First-principles data

HISS gives tetragonal ZnAl3(110) (#123) (film 4.0 angstroms in thickness) a work function of 4.40 eV.